compound  symmetry  theory  electron effective mass along the c axis [m_0]  electron effective mass along b [m_0]  electron effective mass m<sub>e</sub>* along the a direction [m_0]
Ba<sub>3</sub>Sb<sub>4</sub>  Fdd2, No. 43  r2SCAN+rVV10  0.29  0.36  1.5